Computed values

Within DFT (r2SCAN), a (10$\bar{1}$3)-oriented kappa-phase CoMo$_4$Hf$_9$ surface (spin-paired calculation) is found to have a surface energy of 2.32 J/m2.